Compound; Space group; Case; Method; Remark; Result
perovskite KMgF3; Pm-3m; +3% biaxial strain in the (001) plane; PET-OMAD-S (machine-learned potential); -; "strain energy 10.01 meV/atom; mean in-plane normal stress in the tension-positive convention 3.950 GPa"
Hg2SSe; P3m1; +0.5% uniaxial strain along [0001]; rev-vdW-DF2; -; "strain energy 0.114 meV/atom; stress along the uniaxial loading direction (positive for tension) 0.262 GPa"
delta-MoN; P63mc; +2% biaxial strain in the (0001) plane; GGA-PBE; -; "strain energy 13.88 meV/atom; mean in-plane normal stress in the tension-positive convention 10.68 GPa"
Ga4Te2SeS; P3m1, no. 156; uniaxial [11-20] strain of -2.4%, laterally clamped; MACE-MPA-0+D3(BJ) (machine-learned potential); -; "strain energy 3.390 meV/atom; stress along the uniaxial loading direction (positive for tension) -1.717 GPa"
Zr5CN4; R-3m, no. 166; +1.6% (10-10) biaxial strain; PET-OMat-S (machine-learned potential); -; "strain energy 8.434 meV/atom; mean in-plane normal stress in the tension-positive convention 6.759 GPa"
Zn2Hg2CdTe5; Imm2, no. 44; +0.75% [100] uniaxial strain; PET-OMAD-S+D3(BJ) (machine-learned potential); -; "strain energy 0.220 meV/atom; stress along the uniaxial loading direction (positive for tension) 0.309 GPa"
24R-zinc sulfide; -; +2% [0001] uniaxial strain; Stillinger-Weber (force field); -; "strain energy 1.513 meV/atom; stress along the uniaxial loading direction (positive for tension) 1.246 GPa"
TiHf2Se6; P-3m1, no. 164; biaxially strained by +2.4% in the (11-20) plane, cell otherwise fixed; PBE+D3(BJ); -; "strain energy 6.511 meV/atom; mean in-plane normal stress in the tension-positive convention 1.901 GPa"
In2Au4Rb; I4/mcm, no. 140; uniaxial [001] strain of +1.6%, laterally clamped; r²SCAN; doubtful; strain energy 3.421 meV/atom
ordered Sn0.2Si0.8C; P3m1, no. 156; -0.75% (0001) biaxial strain; GFN1-xTB (tight binding); -; "strain energy 2.054 meV/atom; mean in-plane normal stress in the tension-positive convention -3.798 GPa"
ordered Sn0.5Ge0.25Si0.25; C2/m, no. 12; +3% (100) biaxial strain; GGA-PBE; -; "strain energy 17.31 meV/atom; mean in-plane normal stress in the tension-positive convention 3.058 GPa"
KNbO3; Pm-3m; +0.75% biaxial strain in the (001) plane; AM05; -; "strain energy 1.658 meV/atom; mean in-plane normal stress in the tension-positive convention 3.283 GPa"